When the Zr2IrZn(211) surface in Fm-3m is calculated with r²SCAN, the WF is 3.9 eV.
We ran r²SCAN on the (130) surface of Ca2BeP2 in Cmc21 and found that its ionisation energy is 3.8 eV.
When a neutral copper vacancy in Ho5CuS4 in C2/m is calculated with r²SCAN (remark: 4f moments left out), the total magnetic moment difference (cell with one vacancy minus perfect cell) is 0.00 Bohr magnetons.
We ran r²SCAN on LaPd6As4 in P-6m2 and found that its total magnetic moment per atom is 0.0 μ_B/atom.
We ran a fit to the RPA's screening (on r²SCAN's bands) on K2Y2B2P4O16(OH)2 in P-1 and found that its inverse screening length μ is 1.40 Å⁻¹.
We ran r²SCAN+U on BaSr3Ti4O12 in P4/mmm and found that its volumetric mass density is 5.35 g/cc and its ΔE vs. competing phases is 3 meV atom⁻¹.
When the (210) surface of GdRh2 in Fd-3m is calculated with r²SCAN, the surface energy per unit area is 1.9 J/m^2.
When the Hf3Co2Si3(001) surface in Cmcm is calculated with r²SCAN, the surface energy per unit area is 2.3 J/m^2.